DFT results

HfCl4 adsorbed on a full inhibitor layer of HCOOH (bound by HCOOH + OH* → CHO2* + H2O; 4.1 per nm²) on amorphous SiO₂ with 4.1 OH/nm² (in-plane cell area 1.45 nm²) was studied in r2SCAN+rVV10 (remark: one patch of a glass that a learned potential made; the slab has a lower form), where its d(Hf_mol···O_inh), shortest equals 2.33 angstrom, its Δz of the precursor's Hf from the undisturbed layer's top heavy atom, positive above it equals -0.1 angstrom and its net charge of the adsorbed molecule by Bader charge analysis equals -0.05 e.